Simulation summary

At the r²SCAN level, trigonal La2Ag2SiSn (space group P3m1, trigonal) shows a mean atomic volume of 25.3 Å³ per atom.